Simulation summary

r²SCAN gives the Mn3Al2B2(0 1 0) surface [Cmmm] (outermost layer half a plane of Mn, subsurface Al) an outer atoms move out from slab middle (Mn) of 0.05 Å.
r²SCAN predicts that the Bi5Fe2O12(1 0 0) surface [C2/m] (outermost layer Bi, subsurface Bi and 2 O) has an outer atoms move out from slab middle (Bi) of -0.21 Å.
r²SCAN predicts that the (001) surface of LaPd2O4 [I41/a] (ending in half a plane of La over 2 O) has an outer atoms move out from slab middle (La) of -0.26 Å.
r²SCAN gives the Ni2CuZn3(1 0 1) surface [P4/mmm] (outermost layer NiZn, subsurface CuZn) an outer atoms move out from slab middle (Zn) of -0.09 Å and an outer atoms move out from slab middle (Ni) of -0.23 Å.
r²SCAN predicts that the ScFe6Ge4(10-11) surface [R-3m] (outermost layer half a plane of Sc, subsurface FeGe) has an outer atoms move out from slab middle (Sc) of -0.26 Å.
r²SCAN predicts that the B1 neodymium phosphide(1 1 0) surface (outermost layer half a plane of NdP, subsurface NdP) has an outer atoms move out from slab middle (Nd) of -0.23 Å and an outer atoms move out from slab middle (P) of -0.11 Å.
r²SCAN predicts that the CaHfSiO5(1 0 0) surface [C2/c] (outermost layer O, subsurface O and CaHfSiO) has an outer atoms move out from slab middle (O) of -0.09 Å.
r²SCAN predicts that the Ir2Al9(0 1 0) surface [P2_1/c] (outermost layer Al, subsurface Al) has an outer atoms move out from slab middle (Al) of -0.72 Å.
r²SCAN predicts that the V3C2(10-10) surface [R-3c] (outermost layer V3C2, subsurface V3C2) has an outer atoms move out from slab middle (V) of -0.14 Å.
r²SCAN gives the shandite Ni3Sn2S2(0001) surface (outermost layer half a plane of Sn, subsurface S) an outer atoms move out from slab middle (Sn) of -0.06 Å.
r²SCAN predicts that the RhPtIn4(0 0 1) surface [P4/mmm] (outermost layer half a plane of Pt, subsurface 2 In) has an outer atoms move out from slab middle (Pt) of -0.31 Å.
r²SCAN predicts that the β1-NiZn(0 0 1) surface (outermost layer half a plane of Zn, subsurface Ni) has an outer atoms move out from slab middle (Zn) of -0.26 Å.
r²SCAN gives the orthorhombic bismuth vanadate(0 1 1) surface (outermost layer BiO (out of BiVO2), subsurface O, VO (out of BiVO2) and O) an outer atoms move out from slab middle (Bi) of -0.26 Å and an outer atoms move out from slab middle (O) of 0.10 Å.
r²SCAN predicts that the (101) surface of LaNi2P2 [I4/mmm] (ending in P over Ni) has an outer atoms move out from slab middle (P) of -0.05 Å.
r²SCAN gives the Ba3Ho4O9(10-11) surface [R32] (outermost layer O, subsurface O and Ba) an outer atoms move out from slab middle (O) of -0.35 Å.
r²SCAN predicts that the SrGa4(1 0 1) surface [I4/mmm] (outermost layer half a plane of Sr, subsurface Ga) has an outer atoms move out from slab middle (Sr) of -0.32 Å.
r²SCAN+rVV10 gives the MgHg2CdS4(0 0 1) surface [I-42m] (outermost layer half a plane of Hg, subsurface 2 S) an outer atoms move out from slab middle (Hg) of -1.21 Å.
r²SCAN gives the AlCr2Se4(1 1 1) surface [Fd-3m] (outermost layer half a plane of Cr, subsurface Al) an outer atoms move out from slab middle (Cr) of -0.34 Å.
r²SCAN predicts that the (112) surface of SrMgIn3 [I-4m2] (ending in In over SrMgIn) has an outer atoms move out from slab middle (In) of -0.10 Å.
r²SCAN predicts that the (0001) surface of Cu2O3 [R-3c] (ending in Cu over 3 O) has an outer atoms move out from slab middle (Cu) of -0.73 Å.
r²SCAN gives the tetragonal yttrium dicarbide(1 0 1) surface [I4/mmm] (outermost layer half a plane of Y, subsurface C) an outer atoms move out from slab middle (Y) of -0.32 Å.
r²SCAN gives the (10-11) surface of EuCuO2 [R-3m] (ending in half a plane of Eu over O) an outer atoms move out from slab middle (Eu) of -0.21 Å.
r²SCAN gives the LaScF6(1 0 0) surface [Fm-3m] (outermost layer F, subsurface LaScF4) an outer atoms move out from slab middle (F) of -0.03 Å.
r²SCAN gives the YCoSi2(0 1 0) surface [Cmcm] (outermost layer Si, subsurface Y) an outer atoms move out from slab middle (Si) of -0.11 Å.